DFT results

Formula	Case	Theory	Remark	s-channel spin population in the atom's projector augmented-wave sphere [electrons]	p-projected spin density integrated over the atomic PAW sphere [electrons]
underdense amorphous InGaZnO4 of density 5.53 g/cm³	O atom (neighbours Ga at 1.84 Å (which has 3 O), Ga at 1.84 Å (4 O), Zn at 2.04 Å (5 O); 2.45 Å from the defect) at an O vacancy with one H 2.3 Å away (charge 0; as H on metal; the missing O was bonded to 1 Ga and 2 Zn; the metals nearest to the vacant site are Ga at 1.6 Å, Zn at 2.0 Å, Zn at 2.7 Å, Ga at 3.0 Å and Ga at 3.7 Å)	DFT (r2SCAN)	a learned potential made the glass; the structure isn't a minimum in HSE06; it may ionize in a larger cell; this form is never the stable one in HSE06	0.004	0.043
a-InGaZnO (In:Ga:Zn = 1:4:1)	O atom (neighbours Ga at 1.90 Å (which has 4 O), Zn at 1.99 Å (3 O), Zn at 2.12 Å (4 O), Ga at 2.34 Å (4 O); 2.42 Å from the defect) at an O vacancy (charge +1; the missing O was bonded to 2 Ga and 1 Zn; nearest metals Ga at 1.7 Å, Zn at 1.7 Å, Ga at 2.9 Å, Ga at 3.1 Å and Ga at 3.3 Å)	HSE06 on r2SCAN geometries	a learned potential made the glass; this form is never the stable one in HSE06	0.018	0.113